{"compound": "amorphous Al₂O₃ with 7.2 OH/nm²", "system": "reaction O-H* + WCl5 → O-WCl4* + HCl at a full inhibitor layer of acetic acid (bound by AcOH + OH* → C2H3O2* + H2O; 5.4 per nm²), slab cell with a surface area of 1.11 nm²", "method": "optB88-vdW//r2SCAN+rVV10", "remark": "not checked against measurements; a surface atom is drawn up, over an unknown barrier; an unconfirmed saddle; one patch of a glass that a learned potential made; other bonds change too; the reference layer relaxed to a lower form; the slab has a lower form", "ΔE‡ relative to the separated reactants [eV]": 1.41, "activation energy from the adsorbed state [eV]": 2.80, "ΔETS, inhibited minus uninhibited surface, each at its best site [eV]": 2.81}
{"compound": "amorphous HfO₂ with 6.7 OH/nm²", "system": "reaction O-H* + Hf(MeCp)2Me(OMe) → O-Hf(MeCp)2(OMe)* + CH4 (Hf(MeCp)2Me(OMe) = methoxo(methyl)bis(methylcyclopentadienyl)hafnium) at a full inhibitor layer of acetylacetone (enol) (bound by Hacac + OH* → C5H7O2* + H2O; 3.3 per nm²), less one molecule per cell,, slab cell with a surface area of 1.19 nm²", "method": "optB88-vdW//r2SCAN+rVV10", "remark": "not checked against measurements; an unconfirmed saddle; one patch of a glass that a learned potential made", "ΔE‡ relative to the separated reactants [eV]": 0.77, "activation energy from the adsorbed state [eV]": 1.89, "ΔETS, inhibited minus uninhibited surface, each at its best site [eV]": 1.42}